First-principles data

Sn$_{2}$AlInMn$_{8}$Mo$_{2}$Nb$_{2}$ (P4/mmm); r²SCAN+rVV10; formation energy from the elements -0.1 eV/atom
cobalt palladium hydride (CoPd$_{2}$H$_{2}$) (R$\bar{3}$m); DFT-r2SCAN; V/N 9 A^3/atom
scandium iridium tin boride (Sc$_{2}$Ir$_{5}$SnB$_{2}$) (P4/mbm); DFT-r2SCAN; formation energy from the elements -0.8 eV/atom
yttrium cobalt vanadium nitride (Y$_{2}$CoVN$_{4}$) (P2$_{1}$/c), spin-unpolarized; DFT-r2SCAN; V/N 11 A^3/atom